* HfO2/SiO2 on strained Si0.75Ge0.25(001) lattice-matched in plane to Si, Si atom (bonded to 1 O at 1.69 Å, 1 S at 2.04 Å, 1 Si at 2.31 Å and 1 Ge at 2.32 Å; bonded to the added S; 0.7 Å into the Si0.75Ge0.25 from the Si0.75Ge0.25/SiO2 interface at the channel's upper face) at a Si dangling bond (backed by one Ge, one O and one Si) with added S (charge -1; 0.2 Å into the Si0.75Ge0.25 from the Si0.75Ge0.25/SiO2 interface at the channel's upper face) in a stack: PBEsol ΔSCF on HSE06 geometries (remark: atoms' shifts narrowly missed their lab check; one small model of the interface; the alloy is an ordered stand-in; the frozen core made Si's shifts 12% too large in test molecules) change in the same atom's Si 2p binding energy on introducing the defect -0.55 eV, initial-state Si 2p binding energy shift relative to the same atom in the defect-free structure -0.39 eV, final-state (screening) contribution to the Si 2p binding energy shift relative to the same atom in the defect-free structure -0.16 eV
* SiO2 layer on the (110) surface of silicon, Si atom (bonded to 2 O at 1.61 to 1.62 Å, 1 N at 1.70 Å and 1 Si at 2.33 Å; bonded to the added N; 1.3 Å into the amorphous SiO2 from the interface) at a Si dangling bond (backed by two O and one Si) with added NH2 (charge 0; 1.7 Å into the amorphous SiO2 from the interface) in a stack: HSE06 ΔSCF (remark: atoms' shifts narrowly missed their lab check; one small model of the interface; the frozen core made Si's shifts 12% too large in test molecules) change in the same atom's Si 2p binding energy on introducing the defect 0.11 eV
* HfO2 layer on the (001) surface of silicon, Si atom (bonded to 1 O at 1.64 Å and 3 Si at 2.33 to 2.42 Å; bonded to the added O; 0.7 Å into the Si from the interface) at a Si dangling bond (backed by three Si) with added OH (charge 0; 0.5 Å into the amorphous HfO2 from the interface) in a stack: PBEsol ΔSCF on HSE06 geometries (remark: atoms' shifts narrowly missed their lab check; one small model of the interface; the frozen core made Si's shifts 12% too large in test molecules) Si 2p binding energy minus its mean over interior atoms of the silicon without the defect 0.49 eV, initial-state component of the Si 2p binding-energy shift, referenced to the average peak position inside the pristine silicon 0.22 eV, Si 2p BE shift due to core-hole screening, relative to the mean line inside the Si in the absence of the defect 0.27 eV
* Si3N4 on the polar faces of GaN, Si atom (bonded to 1 O at 1.64 Å and 3 N at 1.75 to 1.80 Å; bonded to the added O; 1.0 Å into the amorphous Si3N4 from the interface at the N face (000-1) of GaN) at a Si dangling bond (backed by three N) with added OH (charge 0; 1.4 Å into the amorphous Si3N4 from the interface at the N face (000-1) of GaN) in a stack: PBEsol ΔSCF on HSE06 geometries (remark: atoms' shifts narrowly missed their lab check; one small model of the interface; the frozen core made Si's shifts 12% too large in test molecules) Si 2p binding energy shift relative to the average inside the defect-free amorphous Si3N4 0.23 eV, Si 2p ΔBE (initial-state part, ref. mean BE inside a-Si3N4 without the defect) 0.15 eV, ΔBE(Si 2p), final-state component, w.r.t. avg. BE inside defect-free a-Si3N4 0.08 eV
* elemental silicon (Si), substitutional tellurium atom next to a substitutional tellurium atom, charge +2, atom: Si with 3 Si at 2.33 to 2.35 Å and 1 Te at 2.58 Å, 2.6 Å from the defect: HSE06 ΔSCF on r²SCAN geometries (remark: such values missed their lab check; one k-point can split like atoms by about 0.3 eV; the frozen core may make Si's shifts 10 to 20% too large) binding-energy shift of the Si 2p photoemission peak from its position in the defect-free material 1.11 eV
* nitrided SiO2 layer on (11-20)-oriented 4H-SiC, Si atom (bonded to 1 H at 1.83 Å and 4 C at 1.89 to 1.94 Å; bonded to the added H; 3.8 Å into the 4H-SiC from the interface) at interstitial H (charge -1; 3.7 Å into the 4H-SiC from the interface) in a stack: r²SCAN ΔSCF on HSE06 geometries (remark: atoms' shifts narrowly missed their lab check; one small model of the interface; the frozen core made Si's shifts 12% too large in test molecules) Si 2p BE shift (reference: mean peak position inside defect-free 4H-SiC) -0.56 eV
* SiO2 on Si3N4, Si atom (bonded to 4 N at 1.65 to 1.80 Å; 2.8 Å from the defect's centre; 3.4 Å into the amorphous Si3N4 from the interface) at interstitial O (charge -2; 3.2 Å into the amorphous Si3N4 from the interface) in a stack: r²SCAN ΔSCF on HSE06 geometries (remark: atoms' shifts narrowly missed their lab check; one small model of the interface; not converged with the cell's size; the frozen core made Si's shifts 12% too large in test molecules) change in the same atom's Si 2p binding energy on introducing the defect -1.72 eV
* simulation model 2 of a non-crystalline SiO2 layer over non-crystalline InGaZnO4, Si atom (bonded to 3 O at 1.61 to 1.62 Å and 1 N at 1.69 Å; bonded to the added N; 5.2 Å into the amorphous SiO2 from the other interface) at an O vacancy with added NH (charge 0; 6.3 Å into the amorphous SiO2 from the interface) in a stack: r²SCAN ΔSCF on HSE06 geometries (remark: atoms' shifts narrowly missed their lab check; one small model of the interface; the frozen core made Si's shifts 12% too large in test molecules) Si 2p binding energy shift relative to the average inside the defect-free amorphous SiO2 -0.41 eV
* SiO2 on Si0.75Ge0.25(110) biaxially strained to the Si lattice constant, Si atom (bonded to 1 F at 1.59 Å, 2 O at 1.60 to 1.62 Å and 1 Si at 2.32 Å; bonded to the added F; 1.3 Å into the amorphous SiO2 from the interface) at a Si dangling bond (backed by two O and one Si) with added F (charge 0; 1.7 Å into the amorphous SiO2 from the interface) in a stack: HSE06 ΔSCF (remark: atoms' shifts narrowly missed their lab check; one small model of the interface; the frozen core made Si's shifts 12% too large in test molecules; includes this model's interface dipole) Si 2p core-level shift relative to the mean binding energy inside defect-free Si0.75Ge0.25 2.75 eV
* Al2O3 on SiO2 (both amorphous), Si atom (bonded to 3 O at 1.58 to 1.62 Å and 1 F at 1.70 Å; bonded to the added F; 0.2 Å into the amorphous Al2O3 from the interface) at an O vacancy with added 2 F (charge 0; 0.2 Å into the amorphous Al2O3 from the interface) in a stack: HSE06 ΔSCF (remark: atoms' shifts narrowly missed their lab check; one small model of the interface; the frozen core made Si's shifts 12% too large in test molecules) change in the same atom's Si 2p binding energy on introducing the defect 1.36 eV
* pseudomorphic Si0.5Ge0.5/Si(001), Si atom (bonded to 4 Si at 2.34 to 2.35 Å; 2.6 Å from the defect's centre; 7.5 Å into the Si from the interface) at interstitial H (charge -1; 7.3 Å into the Si from the interface) in a stack: HSE06 ΔSCF (remark: atoms' shifts narrowly missed their lab check; one small model of the interface; the frozen core made Si's shifts 12% too large in test molecules; includes this model's interface dipole) Si 2p core-level shift relative to the mean binding energy inside defect-free Si0.5Ge0.5 -0.51 eV